Formula	Space group	Case	Method	Remark	Result
tetragonal Mg₂Rh	I4/mmm, No. 139	(001) surface orientation, [100] transport direction, no grain boundaries, purely diffuse surface scattering	r2SCAN + a Boltzmann size-effect model	not checked against measurements; its bulk resistivity comes from a calculation that missed its lab check	square-wire resistivity at 295 K and 5 nm linewidth 41.4 μΩ·cm; square-wire resistivity at 295 K and 10 nm linewidth 24.1 μΩ·cm; square-wire resistivity at 295 K and 20 nm linewidth 15.3 μΩ·cm
B19 AuCd	Pmma, No. 51	grain-boundary-free, perfectly rough surfaces (p = 0), orientationally averaged	r2SCAN + spin-orbit coupling + a Boltzmann size-effect model	not checked against measurements; its bulk resistivity comes from a calculation that missed its lab check	square-wire resistivity at 295 K and 5 nm linewidth 28.0 μΩ·cm; square-wire resistivity at 295 K and 10 nm linewidth 18.7 μΩ·cm; square-wire resistivity at 295 K and 20 nm linewidth 14.0 μΩ·cm; square-wire resistivity at 295 K and 50 nm linewidth 11.2 μΩ·cm
cubic LiCu₂Ge	Fm3̄m, No. 225	(001) surface orientation, in-plane transport direction orthogonal to [110], no grain boundaries, purely diffuse surface scattering	r2SCAN + a Boltzmann size-effect model	not checked against measurements; its bulk resistivity comes from a calculation that missed its lab check	square-wire resistivity at 295 K and 5 nm linewidth 26.3 μΩ·cm; square-wire resistivity at 295 K and 10 nm linewidth 16.6 μΩ·cm; square-wire resistivity at 295 K and 20 nm linewidth 11.6 μΩ·cm
Li2AgAl	F-43m	averaged over orientations, single crystal with fully diffuse surfaces	r2SCAN + spin-orbit coupling + a Boltzmann size-effect model	not checked against measurements; its bulk resistivity comes from a calculation that missed its lab check	square-wire resistivity at 295 K and 5 nm linewidth 23.9 μΩ·cm; square-wire resistivity at 295 K and 10 nm linewidth 15.2 μΩ·cm; square-wire resistivity at 295 K and 20 nm linewidth 10.8 μΩ·cm; square-wire resistivity at 295 K and 50 nm linewidth 8.19 μΩ·cm
hexagonal WRh₃	P6₃/mmc, No. 194	grain-boundary-free, perfectly rough surfaces (p = 0), orientationally averaged	PBEsol + a Boltzmann size-effect model	not checked against measurements; its bulk resistivity comes from a calculation that missed its lab check	square-wire resistivity at 295 K and 5 nm linewidth 41.5 μΩ·cm; square-wire resistivity at 295 K and 10 nm linewidth 30.3 μΩ·cm; square-wire resistivity at 295 K and 20 nm linewidth 24.6 μΩ·cm; square-wire resistivity at 295 K and 50 nm linewidth 21.2 μΩ·cm
Heusler Ru₂NbAl	-	(110) surface orientation, [11̄0] transport direction, no grain boundaries, purely diffuse surface scattering	r2SCAN + a Boltzmann size-effect model	not checked against measurements; its bulk resistivity comes from a calculation that missed its lab check; it has a gap in HSE06, so may be no metal	square-wire resistivity at 295 K and 5 nm linewidth 524 μΩ·cm; square-wire resistivity at 295 K and 10 nm linewidth 289 μΩ·cm; square-wire resistivity at 295 K and 20 nm linewidth 170 μΩ·cm
L12 Al₃Li	-	grain-boundary-free, perfectly rough surfaces (p = 0), orientationally averaged	PBEsol + a Boltzmann size-effect model	not checked against measurements; its bulk resistivity comes from a calculation that missed its lab check	square-wire resistivity at 295 K and 5 nm linewidth 20.2 μΩ·cm; square-wire resistivity at 295 K and 10 nm linewidth 12.5 μΩ·cm; square-wire resistivity at 295 K and 20 nm linewidth 8.48 μΩ·cm; square-wire resistivity at 295 K and 50 nm linewidth 6.09 μΩ·cm
Heusler Cu₂ZrAl	-	(001) surface orientation, [110] transport direction, no grain boundaries, purely diffuse surface scattering	r2SCAN + a Boltzmann size-effect model	not checked against measurements; its bulk resistivity comes from a calculation that missed its lab check	square-wire resistivity at 295 K and 5 nm linewidth 43.2 μΩ·cm; square-wire resistivity at 295 K and 10 nm linewidth 29.2 μΩ·cm; square-wire resistivity at 295 K and 20 nm linewidth 22.5 μΩ·cm
CrB-type vanadium monoboride	-	(010) surface orientation, [001] transport direction, no grain boundaries, purely diffuse surface scattering	r2SCAN + a Boltzmann size-effect model	not checked against measurements; its bulk resistivity comes from a calculation that missed its lab check	square-wire resistivity at 295 K and 5 nm linewidth 31.3 μΩ·cm; square-wire resistivity at 295 K and 10 nm linewidth 20.2 μΩ·cm; square-wire resistivity at 295 K and 20 nm linewidth 14.4 μΩ·cm
L21 LuCu₂In	-	grain-boundary-free, perfectly rough surfaces (p = 0), orientationally averaged	r2SCAN + a Boltzmann size-effect model	not checked against measurements; its bulk resistivity comes from a calculation that missed its lab check	square-wire resistivity at 295 K and 5 nm linewidth 42.0 μΩ·cm; square-wire resistivity at 295 K and 10 nm linewidth 27.8 μΩ·cm; square-wire resistivity at 295 K and 20 nm linewidth 20.6 μΩ·cm; square-wire resistivity at 295 K and 50 nm linewidth 16.4 μΩ·cm
NbRh3	P63/mmc	(11-20) top surface, current in that plane and perpendicular to [0001], single crystal with fully diffuse surfaces	r2SCAN + a Boltzmann size-effect model	not checked against measurements; its bulk resistivity comes from a calculation that missed its lab check	square-wire resistivity at 295 K and 5 nm linewidth 28.1 μΩ·cm; square-wire resistivity at 295 K and 10 nm linewidth 20.1 μΩ·cm; square-wire resistivity at 295 K and 20 nm linewidth 15.7 μΩ·cm
NiAs-type rhodium monotelluride	-	(101̄1) surface orientation, in-plane transport direction orthogonal to [1̄21̄0], no grain boundaries, purely diffuse surface scattering	r2SCAN + a Boltzmann size-effect model	not checked against measurements; its bulk resistivity comes from a calculation that missed its lab check	square-wire resistivity at 295 K and 5 nm linewidth 39.1 μΩ·cm; square-wire resistivity at 295 K and 10 nm linewidth 30.3 μΩ·cm; square-wire resistivity at 295 K and 20 nm linewidth 26.1 μΩ·cm
ε-Ti2N	P42/mnm	(101) top surface, current along [010], single crystal with fully diffuse surfaces	r2SCAN + a Boltzmann size-effect model	not checked against measurements; its bulk resistivity comes from a calculation that missed its lab check	square-wire resistivity at 295 K and 5 nm linewidth 79.6 μΩ·cm; square-wire resistivity at 295 K and 10 nm linewidth 57.9 μΩ·cm; square-wire resistivity at 295 K and 20 nm linewidth 47.2 μΩ·cm
orthorhombic palladium monosilicide	-	(011) surface orientation, [100] transport direction, no grain boundaries, purely diffuse surface scattering	r2SCAN + a Boltzmann size-effect model	not checked against measurements; its bulk resistivity comes from a calculation that missed its lab check	square-wire resistivity at 295 K and 5 nm linewidth 24.7 μΩ·cm; square-wire resistivity at 295 K and 10 nm linewidth 18.6 μΩ·cm; square-wire resistivity at 295 K and 20 nm linewidth 15.4 μΩ·cm
B2 IrAl	Pm-3m	(001) top surface, current along [100], single crystal with fully diffuse surfaces	r2SCAN + a Boltzmann size-effect model	not checked against measurements; its bulk resistivity comes from a calculation that missed its lab check	square-wire resistivity at 295 K and 5 nm linewidth 63.2 μΩ·cm; square-wire resistivity at 295 K and 10 nm linewidth 34.4 μΩ·cm; square-wire resistivity at 295 K and 20 nm linewidth 19.5 μΩ·cm
cubic LiIrIn₂	Fm3̄m, No. 225	grain-boundary-free, perfectly rough surfaces (p = 0), orientationally averaged	r2SCAN + a Boltzmann size-effect model	not checked against measurements; its bulk resistivity comes from a calculation that missed its lab check	square-wire resistivity at 295 K and 5 nm linewidth 27.9 μΩ·cm; square-wire resistivity at 295 K and 10 nm linewidth 18.4 μΩ·cm; square-wire resistivity at 295 K and 20 nm linewidth 13.5 μΩ·cm; square-wire resistivity at 295 K and 50 nm linewidth 10.7 μΩ·cm
D0a MoNi₃	-	orientation-averaged, single crystal, fully diffuse surfaces, a < b	r2SCAN + a Boltzmann size-effect model	not checked against measurements; its bulk resistivity comes from a calculation that missed its lab check	square-wire resistivity at 295 K and 5 nm linewidth 80.7 μΩ·cm; square-wire resistivity at 295 K and 10 nm linewidth 58.2 μΩ·cm; square-wire resistivity at 295 K and 20 nm linewidth 47.2 μΩ·cm; square-wire resistivity at 295 K and 50 nm linewidth 41.0 μΩ·cm
CaCu4In	F-43m	(001) top surface, current along [110], single crystal with fully diffuse surfaces	r2SCAN + a Boltzmann size-effect model	not checked against measurements; its bulk resistivity comes from a calculation that missed its lab check	square-wire resistivity at 295 K and 5 nm linewidth 37.2 μΩ·cm; square-wire resistivity at 295 K and 10 nm linewidth 25.6 μΩ·cm; square-wire resistivity at 295 K and 20 nm linewidth 19.8 μΩ·cm
tetragonal CuAuSn	I4/mmm, No. 139	(101) surface orientation, in-plane transport direction orthogonal to [010], no grain boundaries, purely diffuse surface scattering	r2SCAN + a Boltzmann size-effect model	not checked against measurements; its bulk resistivity comes from a calculation that missed its lab check	square-wire resistivity at 295 K and 5 nm linewidth 42.7 μΩ·cm; square-wire resistivity at 295 K and 10 nm linewidth 28.6 μΩ·cm; square-wire resistivity at 295 K and 20 nm linewidth 21.6 μΩ·cm
NiB	Cmcm	(010) top surface, current in that plane and perpendicular to [100], single crystal with fully diffuse surfaces	r2SCAN + a Boltzmann size-effect model	not checked against measurements; its bulk resistivity comes from a calculation that missed its lab check	square-wire resistivity at 295 K and 5 nm linewidth 27.9 μΩ·cm; square-wire resistivity at 295 K and 10 nm linewidth 17.7 μΩ·cm; square-wire resistivity at 295 K and 20 nm linewidth 12.6 μΩ·cm
W	Im-3m	(111) top surface, current along [10-1], single crystal with fully diffuse surfaces	r2SCAN + a Boltzmann size-effect model	not checked against measurements	square-wire resistivity at 295 K and 5 nm linewidth 23.5 μΩ·cm; square-wire resistivity at 295 K and 10 nm linewidth 14.2 μΩ·cm; square-wire resistivity at 295 K and 20 nm linewidth 9.48 μΩ·cm
tetragonal Pt₅AgSi	P4/mmm, No. 123	(001) surface orientation, [100] transport direction, no grain boundaries, purely diffuse surface scattering	r2SCAN + a Boltzmann size-effect model	not checked against measurements; its bulk resistivity comes from a calculation that missed its lab check	square-wire resistivity at 295 K and 5 nm linewidth 31.8 μΩ·cm; square-wire resistivity at 295 K and 10 nm linewidth 22.2 μΩ·cm; square-wire resistivity at 295 K and 20 nm linewidth 17.2 μΩ·cm
L21 Ni₂ScAl	-	(001) surface orientation, [110] transport direction, no grain boundaries, purely diffuse surface scattering	r2SCAN + a Boltzmann size-effect model	not checked against measurements; its bulk resistivity comes from a calculation that missed its lab check	square-wire resistivity at 295 K and 5 nm linewidth 35.1 μΩ·cm; square-wire resistivity at 295 K and 10 nm linewidth 23.7 μΩ·cm; square-wire resistivity at 295 K and 20 nm linewidth 18.2 μΩ·cm
rock-salt SnAs	Fm-3m	averaged over orientations, single crystal with fully diffuse surfaces	r2SCAN + a Boltzmann size-effect model	not checked against measurements; its bulk resistivity comes from a calculation that missed its lab check; the phonons aren't converged	square-wire resistivity at 295 K and 5 nm linewidth 29.9 μΩ·cm; square-wire resistivity at 295 K and 10 nm linewidth 19.3 μΩ·cm; square-wire resistivity at 295 K and 20 nm linewidth 14.1 μΩ·cm; square-wire resistivity at 295 K and 50 nm linewidth 11.2 μΩ·cm